First-principles data

According to r²SCAN, an O atom (bonded to 1 Ga and 2 Zn; 2.99 Å from the defect) at an O vacancy (charge 0; the missing O was bonded to 1 Ga and 3 Zn; nearest metals Ga at 1.6 Å, Zn at 1.8 Å, Zn at 1.8 Å, Zn at 3.1 Å and Ga at 3.4 Å) in melt-quenched amorphous InGaZnO4 (quench rate 3 K/ps) (remark: such values missed their lab check; a learned potential made the glass) has a C_Q(¹⁷O) of 5.26 MHz and an asymmetry parameter of the nuclear quadrupole interaction of 0.68.